First-principles data

Calculations on Ti2AlN (space group P63/mmc) (-0.75% biaxial strain in the (11-20) plane) with BLYP yield a N(E) within ~0.2 eV of EF of 0.469 states/eV per atom. With MACE-MPA-0 (machine-learned potential), we obtain for trigonal Pb3SnCd2Se6 (space group P-3m1) an atomic volume of 27.4 A^3/atom. Calculations on KrF2 (space group I4/mmm) (at 4 GPa) with HSE06+D3(BJ) yield an atomic volume of 15.8 A^3/atom. Calculations on tetragonal FeCo2Rh (space group I-4m2) (on the lattice of FeIr2Rh) with DFT (LDA) yield a net magnetic moment μ of 1.70 μ_B/atom. Calculations on HfFeCoIn (space group F-43m) with PET-OMat-S (machine-learned potential) (remark: without LO-TO splitting) yield a highest-frequency Γ mode without LO–TO splitting of 219 1/cm. With PET-MAD-S 1.6 (machine-learned potential), we obtain for monoclinic Ag4Si2TeSe5 (space group Cm) a formation energy from the elements of -0.27 eV per atom. Calculations on monoclinic dibarium trisilicate (Ba2Si3O8) (space group P21) (+1.5% biaxial strain in the (001) plane) with DFT (LDA) (remark: doubtful) yield a directional harmonic mean hole mass ⟨1/mh*⟩⁻¹ of 4.559 m₀. With SOGGA, we obtain for tetragonal NbRhAl5 (space group P4/mmm) a N(E) within ~0.2 eV of EF of 0.477 states/eV per atom, a modulus of rigidity (Hill average) of 72.83 GPa, a polycrystalline Young's modulus (Hill) of 185.6 GPa, a c11 of 228.2 GPa, a c12 of 78.59 GPa and a c13 of 91.56 GPa.